DFT results

According to r2SCAN, LaScGeO$_5$ (space group C2/c) has a mean bond length at the La site for 7-fold coordination of 2.553 angstrom.

At the evGW0@r2SCAN level, Sc2ZnSnO6 (space group R3) (+2% uniaxial strain along [0001]) shows a computed minimum vertical band gap of 5.298 eV.